DFT results

## InGaZnO$_{4}$ in a low-density amorphous state at 5.53 g/cm³, Ga atom (bonded to 4 O; 3.94 Å from the defect) at interstitial H (charge -1; as H on metal; nearest metals In at 1.9 Å, In at 2.0 Å, In at 3.6 Å, In at 3.7 Å and In at 3.7 Å)
r²SCAN results
remark: not checked against measurements; a learned potential made the glass; usually not the lowest form at this charge; without the cell's charged background, about 0.2 eV higher per unit of positive charge; with the core hole its sign may differ
initial-state Ga 1s binding-energy shift (relative to its element's mean in the defect-free film): 0.32 eV
initial-state Ga 1s binding-energy shift (relative to the same atom without the defect): 0.01 eV